Calculated properties

oxygen interstitial defect in a-In-Ga-O, In/Ga = 2/1, at a site where it rests at charge 0 as a peroxide ion, with O bonded to Ga at 2.14 Å, In at 2.24 Å, In at 2.44 Å, and O bonded to Ga at 2.05 Å, In at 2.23 Å, In at 2.40 Å, In at 2.63 Å, Fermi level at the conduction band minimum, against ½O2 by HSE06 (remark: a learned potential made the glass; not checked against measurements, and a related check on crystals missed; one site in one model) => formation energy (charge 0) 1.30 eV, formation energy (charge -2) -1.11 eV
gaseous Rh(PF3)3⁺, singlet, cation of: tris(trifluorophosphine)rhodium by ωB97X-D3(BJ) => shortest Rh-P distance (center to ligand) 2.118 Å, longest Rh-P distance (center to ligand) 2.278 Å, smallest P-Rh-P angle 89 degrees, largest P-Rh-P angle 178 degrees
reaction TiCpCl3(g) + 2 SiH3CH3(g) → TiSi2(s) + 7/5 CpH(g) + 14/5 H2(g) + 3 HCl(g) by RPBE//rev-vdW-DF2 (remark: this method missed its lab check, putting depositions too far uphill) => electronic reaction energy 4.79 eV, reaction free energy with each gas at 1 bar (200 °C) 2.14 eV, reaction free energy with each gas at 1 bar (300 °C) 1.67 eV, reaction free energy with each gas at 1 bar (400 °C) 1.20 eV
amorphous Hf2Si2O5N2, reaction Hf-N + HF → Hf-F + H-N of one molecule with one Hf-N bond, at one 2.21 Å bond picked as typical, with the attacked Hf bonded to 5 O and 1 N, and the leaving N to 1 Si and 3 Hf at angles of 99°, 104° and 120° to the bond, in the product by r2SCAN+rVV10 (remark: a learned potential made the glass; other bonds change too; the molecule splits at another bond first; the attacked bond doesn't fully break) => Bader charge of the attacked Hf 2.69 e, Bader charge of the leaving N -1.82 e, Bader charge of the molecule's F -0.76 e, Bader charge of the transferred H 0.42 e
single N-for-O substitution in an amorphous oxide with cation composition In:Ga:Zn = 1:2:1, charge -1, as a nitride ion, with N bonded to Ga at 1.88 Å, Ga at 1.92 Å, Zn at 2.01 Å, In at 2.18 Å by r²SCAN (remark: a learned potential made the glass) => highest harmonic wavenumber of the defect's atoms, with the host held 711 cm-1, Bader charge of that N -1.60 e
amorphous indium-zinc oxide (1:3 In:Zn), O atom (neighbours Zn at 2.00 Å (which has 4 O), Zn at 2.01 Å (5 O), In at 2.17 Å (5 O), Zn at 2.20 Å (5 O)), undefected host, quenched structure no. 2, broadening width 1 eV, energies corrected to reproduce the experimental peak in ZnO by r2SCAN with a full core hole (remark: not checked against measurements; a learned potential made the glass) => peak cross-section of the O K-edge absorption (1st of 3 peaks) 0.91 Mb, peak cross-section of the O K-edge absorption (2nd of 3 peaks) 0.91 Mb, peak cross-section of the O K-edge absorption (3rd of 3 peaks) 0.38 Mb
a-InGaZnO (In:Ga:Zn = 4:1:1), O atom (bonded to 2 In and 2 Zn; 2.89 Å from the defect) at an O vacancy holding one H (charge +1; as H on metal; the missing O was bonded to 3 In and 1 Ga; nearest metals In at 2.2 Å, In at 2.3 Å, Zn at 2.8 Å, In at 2.8 Å and Ga at 3.3 Å) by LAK on r2SCAN geometries (remark: such values missed their lab check; a learned potential made the glass) => quadrupole coupling C_Q of ¹⁷O 1.32 MHz
Si(100)-(2×1) with two Cl atoms per dimer, one at each end, O atom (bonded to Ru, and to Si of the surface; one of 2 alike) of intact adsorbed RuO4, adsorption density 0.85 nm⁻² by HSE06 ΔSCF on r2SCAN+rVV10 geometries (remark: not checked against measurements; at best metastable, as a reacted form is lower; a bond of the surface opens; less sure, as electrons probably drifted into a level that the hole pulls down) => core-level O 1s binding-energy shift (relative to O bonded to Ru in gaseous RuO4) -2.96 eV